a bilayer of α-In2Se3-type In2S3 (fourfold side up) on α-In2Se3-type In2S3 (fourfold side down) in AbBcA AcBbA stacking, at +4% biaxial strain, sites lettered from the bottom, anions in capitals / r2SCAN+rVV10 (remark: not checked against measurements) / E_tot − E_tot(AbBcA BaCcB stacking): 121.14 meV per unit cell / interlayer distance between facing atomic planes: 3.833 angstrom